L21 AlCo₂Nb, P = 8 GPa / GAM / atomic volume 13 Å3/atom